DFT results

orthorhombic LaInO3 (110)/orthorhombic SrZnO2 (001) junction; r2SCAN+rVV10; separation work: 1.68 J/m^2; shortest nearest-neighbor distance across the interface: 2.15 Å; interface dipole Δ: 0.20 eV
hexagonal GaN (10-10)/wurtz-stannite Cu2HgSiSe4 (110) junction; r2SCAN+rVV10; separation work: 0.67 J/m^2; shortest nearest-neighbor distance across the interface: 1.97 Å; interface dipole Δ: 0.17 eV
cubic FeRh (110)/tetragonal CdSnAs2 (110) junction; r2SCAN+rVV10 (remark: this method failed a lab check: work of separation); separation work: 2.10 J/m^2
orthorhombic PbZrO3 (011)/trigonal PtS2 (0001) junction; r2SCAN+rVV10; separation work: 0.32 J/m^2; shortest nearest-neighbor distance across the interface: 2.55 Å; interface dipole Δ: -0.31 eV
hexagonal Zr (0001)/tetragonal InGaP2 (112) [zincblende (110)] junction; r2SCAN+rVV10 (remark: this method failed a lab check: work of separation); separation work: 2.85 J/m^2
tetragonal ZnSnAs2 (110)/cubic GaSb (110) junction; r2SCAN+rVV10; separation work: 1.45 J/m^2; distance between the closest film and substrate atoms: 2.45 Å; interface dipole Δ: 0.17 eV
Fm-3m Ag(100) on P4/nmm ZrS(001); r2SCAN+rVV10; separation work: 0.98 J/m^2; shortest nearest-neighbor distance across the interface: 2.60 Å; contact potential difference Φ(Ag) − Φ(ZrS): 0.99 eV
hexagonal Ru (0001)/rhombohedral Bi2Se3 (0001) junction; r2SCAN+rVV10 (remark: this method failed a lab check: work of separation); separation work: 1.52 J/m^2
tetragonal MoSi2 (101)/hexagonal PtSn (10-10) junction; r2SCAN+rVV10; separation work: 2.25 J/m^2; shortest nearest-neighbor distance across the interface: 2.44 Å; contact potential difference Φ(MoSi2) − Φ(PtSn): 0.64 eV
hexagonal La (0001)/tetragonal WSi2 (001) junction; r2SCAN+rVV10; separation work: 3.47 J/m^2; shortest nearest-neighbor distance across the interface: 2.91 Å; contact potential difference Φ(La) − Φ(WSi2): -1.23 eV
cubic YSb (100)/hexagonal WC (10-10) junction; r2SCAN+rVV10; separation work: 1.95 J/m^2; shortest nearest-neighbor distance across the interface: 2.29 Å; contact potential difference Φ(YSb) − Φ(WC): -1.39 eV
Ir(111) on KBr(001) (rock salt structure); r2SCAN+rVV10 (remark: this method failed a lab check: a work of adhesion's change between two substrates); ideal work of separation (W_sep): 0.52 J/m^2; work of adhesion (lesser of the work of separation and twice the metal surface energy): 0.52 J/m^2; Young's contact angle: 145 degrees